DFT results

| compound | symmetry | case | functional | remark | log10(D_defect,c / cm² s⁻¹) at 300 °C |
|---|---|---|---|---|---|
| Cu3Al intermetallic | Pmmn | native Cu interstitial, with the a axis shorter than b | PBEsol + transition-state theory with r²SCAN vibrations | the same calculation in r2SCAN missed its lab check on diffusion in compounds | -3.4 |